{"formula": "SiO₂(101) surface (α-cristobalite) bearing 4.9 OH/nm² as single silanols", "case": "reaction O-Mo(NtBu)2(NMe2)* + H2O + H2O → O-Mo(NtBu)2(OH)* + HNMe2 + H2O (co-reactant's ligand exchange; following O-H* + Mo(NtBu)2(NMe2)2 → O-Mo(NtBu)2(NMe2)* + HNMe2; the grafted Mo is bonded to one O of the surface), in-plane supercell area 1.63 nm²", "xc": "ωB97M-V//r2SCAN+rVV10", "remark": "not checked against measurements", "co-adsorption energy of both molecules before reaction (negative if bound) [eV]": -0.68, "reaction energy (from the separated reactants to the separated products) [eV]": 0.22, "reaction energy (from the separated reactants to the separated products, at the best site found) [eV]": -0.05, "reaction energy (from the separated reactants to the adsorbed products, before desorption) [eV]": -1.42, "desorption energy of both gaseous products [eV]": 1.63}
{"formula": "a free-standing (11-20) film of 8 cation layers cut from hexagonal (P-3m1) La2O3", "case": "indexed on a 3.9 × 3.9 × 6.1 Å cell, bare", "xc": "one-shot HSE06 on r2SCAN+rVV10 orbitals and geometries", "remark": "not checked against measurements", "surface energy (mean of both faces) [J/m2]": 1.04, "energy relative to the bulk hexagonal (P-3m1) phase [meV per cation]": 336.2}
{"formula": "gaseous Mo(O)Me⁻", "case": "triplet, anion of: methyloxomolybdenum", "xc": "ωB97X-D3(BJ)", "remark": "a ground state's spin is unsure", "Hirshfeld charge on the Mo atom [e]": -0.12, "Hirshfeld charge on the O atom [e]": -0.49, "Hirshfeld charge on the methyl ligand [e]": -0.39, "Hirshfeld spin population on the Mo atom": 1.98, "Hirshfeld spin population on the O atom": -0.02, "Hirshfeld spin population on the methyl ligand": 0.04}
{"formula": "aqueous cleavage of the Si-H bond of Si(SiH3)(CH3)(OH)-H (a cluster model of silicon with carbon) by water", "case": "alt. to lowest path found, associative mechanism, pure H₂O, 3 additional explicit H₂O", "xc": "LC-ωPBE-D3(BJ)/SMD//B3LYP-D4", "remark": "this method missed its lab check", "Gibbs energy barrier at 25 °C (largest rise from the reactants or any minimum reached first) [kJ/mol]": 121.2}